First-principles data

M11 run on InAlPAs [P3m1], -1.5% uniaxial strain along [1-100] finished: calculated E_gap = 5.49 eV
r2SCAN run on LaTaN₂O [Fmmm], started as C2/m finished: E_onset (α = 10 μm⁻¹) = 1.827 eV, optical reflectance for 589 nm light = 30.92 %, n(589 nm) = 3.339, extinction coefficient κ (λ = 589 nm) = 0.713, n(193 nm) = 2.228, extinction coefficient κ (λ = 193 nm) = 1.079
HSE06 run on ZnAl₂SnN₄ [I4̄2m] finished: volume = 11.8 Å^3/atom
MACE-MPA-0 (machine-learned potential) run on Co₂PdSi₂ [P4/mbm], +2.4% biaxial strain in the (100) plane finished: total energy per atom referenced to zero strain = 10.52 meV atom⁻¹, mean in-plane normal stress in the tension-positive convention = 5.843 GPa